First-principles data

Crystal; Symmetry; System; Method; Remark; Result
Ti5Si3; P63/mcm; migration of the vanadium interstitial; r2SCAN meta-GGA; -; "V magnetic moment in the lowest-energy configuration 0 μ_B; ΔV_rel (ground state) 13.2 Å³; minimum V-Ti distance in the ground state 2.44 Å; minimum V-Si distance in the ground state 3.15 Å"
zero-bias MIM junction of FE ZrO2(001) (Pca2_1) with Mo(110) on both sides; -; 8 cation planes thick, bcc Mo strained to fit the film, abrupt single-domain model, polarization counted from cubic fluorite, with 1/2 N added for each outermost cation at its top interface, polarized away from the top interface, planes counted from the interface that the polarization points away from; r²SCAN+rVV10; not checked against measurements; "average Bader charge of the cations in cation plane 7 2.67 e; average Bader charge of the cations in cation plane 8 2.27 e"
hexagonal La2O3; P-3m1; Ge on La's site next to a vacancy of O, charge 0, spin 1/2, on the O site with 4 La at a mean 2.39 Å, about Cs symmetry, nucleus: O with 5 La at 2.40 to 2.85 Å, 3.19 Å from the atom with the most spin; HSE06 hybrid DFT; this charge is never the stable one; "¹⁷O principal hyperfine coupling constant (smallest in magnitude) -11.3 MHz; principal component of A(¹⁷O) with the second-largest magnitude -11.3 MHz; oxygen-17 hyperfine interaction tensor eigenvalue farthest from zero -21.1 MHz; core contribution to the ¹⁷O Fermi contact term 2.57 MHz"
C; Fd-3m; Mg on C's site next to O on C's site, charge 0, spin 1, about Cs symmetry; r²SCAN on HSE06 geometries; "such values missed their lab check; the ground state is unsure; not corrected for spin contamination"; "spin-spin contribution to the zero-field splitting D -3163 MHz; magnitude of the spin-spin contribution to the fine-structure parameter E 232 MHz"